Calculated properties

Within PBEsol, Bi at the Σ3 (112)[1-10] symmetric tilt grain boundary in bcc Mo (one solute atom per 0.73 nm²) (remark: the same calculation in r2SCAN missed its lab check) is found to have a min E_seg vs. substitutional solute in bulk Mo (E_seg < 0: segregation favored) of -0.44 eV.